Computed values

| crystal | functional | remark | thermochemical threshold at 0 K [eV] |
|---|---|---|---|
| dissociative electron attachment to gas-phase RuO₂H₂ yielding Ru(O)H₂⁻ + O | r2SCAN-D4//ωB97X-D3(BJ) | not checked against measurements | 4.11 |
| electron-impact ion-pair formation from gas-phase ReO₃(NH₂) producing ReO₃⁻ and NH₂⁺ | B2GP-PLYP-D3(BJ)//ωB97X-D3(BJ) | not checked against measurements | 11.81 |
| Ni(NH₂)⁺ + NH₂⁻ channel in the electron-impact ion-pair dissociation of gas-phase Ni(NH₂)₂ | r2SCAN-D4//ωB97X-D3(BJ) | not checked against measurements | 10.47 |
| gas-phase dissociative electron attachment e⁻ + Ta(NtBu)Br2 → TaBr2⁻ + NtBu | r2SCAN-D4//ωB97X-D3(BJ) | not checked against measurements; a ground state's spin is unsure | 4.73 |